First-principles data

cubic double perovskite strontium aluminum tantalate, substitutional Ga on the Al site, 1-in-4 replacement by PBEsol => substitution energy 3.22 eV
BaSrBiCl (Cm, #8) by LDA => hole mass (harmonic mean over directions) 0.339 m_e
(100)-oriented KFeAs surface (P4/nmm, #129), 3.8 Å slab by PBEsol => surface energy 0.66 J/m2
(100)-oriented Y2Pd2Au surface (P4/mbm, #127), 7.4 Å slab by LDA => work function 3.62 eV